{"compound": "SiH3Cl on an a-HfO2 surface with an OH density of 6.7 nm⁻²", "system": "coverage 0.84 per nm², reacted: split into SiH3 (on O) and Cl (on Hf), 1 Si-Cl bond opened", "method": "rev-vdW-DF2//r²SCAN+rVV10", "remark": "not checked against measurements; one small patch, and a learned potential made the glass; other products may be lower", "reactive adsorption energy from the gas (negative if exothermic) [eV]": -1.40}
{"compound": "GeH4 adsorbed on bare rutile SnO2(110)", "system": "coverage 0.78 per nm², reacted: split into GeH3 (on O) and H (on O), 1 Ge-H bond opened", "method": "rev-vdW-DF2//r²SCAN+rVV10", "remark": "not checked against measurements; electrons probably enter the slab's conduction band, so it's sensitive to the cell and method; depends on the slab's thickness; other products may be lower", "reactive adsorption energy from the gas (negative if exothermic) [eV]": -2.74}